With HSE06 ΔSCF on r²SCAN+rVV10 geometries, we obtain for a surface Ga atom (bonded to 5 O; 1.7 Å below the adsorbate-free surface's top heavy atom) beside reacted AlEt3 (split into C4H10Al (on Ga and O) and C2H5 (on Ga)) on pristine (010) facet of β-phase Ga2O3 (adsorbate coverage of 0.73 per nm²) (remark: its lab check passed, but had no case like this; the surface is metastable, as it has a lower form; other products may be lower) a ΔE_B(Ga 2p3/2) relative to the substrate line of 0.45 eV.